Computed values

| crystal | case | method | remark | result |
|---|---|---|---|---|
| aqueous cleavage of the Ge-Ge bond of GeH3-GeH3 (a cluster model of germanium) by F⁻ with NH4⁺ | 3 further explicit waters, etchant at 1 mol/L, its parts already together, direct path with no adduct | ωB97M-V/C-PCM//B3LYP-D4 | this method missed its lab check; no saddle was found, so a constrained structure stands in for it | Gibbs energy of the first transition state relative to the separated reactants (Ge-F forms and Ge-Ge breaks, 25 °C) 144.2 kJ/mol; Gibbs energy of the second transition state relative to the separated reactants (Ge-O forms, 25 °C) 142.1 kJ/mol |
| amorphous In-Ga-Zn oxide (In:Ga:Zn = 1:1:4) | Zn atom (bonded to 4 O; 3.84 Å from the defect) at interstitial H (charge -1; as H on metal; nearest metals Zn at 1.6 Å, Zn at 1.8 Å, Zn at 2.7 Å, Zn at 3.0 Å and Ga at 3.1 Å) | r2SCAN | not checked against measurements; a learned potential made the glass; usually not the lowest form at this charge; without the cell's charged background, about 0.2 eV higher per unit of positive charge; with the core hole its sign may differ | initial-state Zn 1s binding-energy shift (relative to its element's mean in the defect-free film) -0.18 eV; initial-state Zn 1s binding-energy shift (relative to the same atom without the defect) -0.04 eV |
| surface reaction BCl(ads) → B(ads) + Cl(ads) on Rh(100) | - | harmonic transition-state theory on optB88-vdW//rev-vdW-DF2 | the same calculation in rev-vdW-DF2 missed its lab check on barriers; the saddle has no imaginary mode on a rigid slab | log10 of the forward rate constant in s⁻¹ (200 °C) 9.0; log10 of the forward rate constant in s⁻¹ (300 °C) 9.6; log10 of the forward rate constant in s⁻¹ (400 °C) 10.0; log10 of the backward rate constant in s⁻¹ (300 °C, per site at unit coverages) 4.6 |
| polar Pca2₁ phase of ZrO2 with 3.12 cat.% Be and compensating vacancies on 1.56% of O sites | clamped to the polar phase's (111) plane at 0% biaxial strain, in its own lowest orientation, one quasi-random Zr31BeO63 cell | r2SCAN | not checked against measurements | energy relative to the polar Pca21 film 0.0 meV per formula unit |